Calculated properties

## RhAgF6 (space group R-3)
PBEsol results
formation energy: -1.33 eV/atom

## BaGePt2 (space group P6_3/mmc)
r2SCAN results
density of states within about 0.2 eV of the Fermi level: 0.448 states/eV per atom

## In6Rh4Sc3Ti3 (space group Amm2), on the lattice of Hf3Sc3Rh4In6
vdW-DF-C09 results
calculated band gap: 0.00 eV

## Pd5Sn (space group Pmmn)
r2SCAN results
density of states within about 0.4 eV of the Fermi level: 0.688 states/eV per atom
shear modulus (Hill average): 48.50 GPa
Young's modulus (Hill average): 133.1 GPa
Poisson's ratio (Hill average): 0.372
longitudinal speed of sound in a polycrystal: 4.547 km/s
transverse speed of sound in a polycrystal: 2.050 km/s

## Ca2N3Nb (space group C2/c), -3% biaxial strain in the (010) plane
r2SCAN results
electron effective mass: 0.92 m_e

## ReTe2 (space group P-6m2), on the lattice of WTe2
LDA results
density of states within about 0.4 eV of the Fermi level: 0.986 states/eV per atom
spin polarisation near the Fermi level: 6.00 %

## AlCo5 (space group P-62m), +2% biaxial strain in the (0001) plane
PET-OMat-S (machine-learned potential) results
energy relative to the unstrained cell: 9.790 meV/atom
mean in-plane stress, positive in tension: 6.683 GPa

## NbSSe3Te2Zr2 (space group Cm)
r2SCAN+D3(BJ) results
calculated band gap: 0.00 eV